Q: What does PBEsol+SOC give for Cr substituting for Cu (site 1 of 2) in monoclinic Cu2SiS3 (Cc) (25% Cr)?
A: The cell spin magnetic moment is 5 Bohr magnetons, the largest local spin magnetic moment μ_spin is 3.889 Bohr magnetons and the largest single-atom μ_orb (magnitude) is 0.011 Bohr magnetons.

Q: What does DFT-PBEsol give for the point defect V_Ag× in NiAgCu6 (Pm) (relative to the pure elements, supercell of 32 atoms)?
A: The formation enthalpy is 0.71 eV.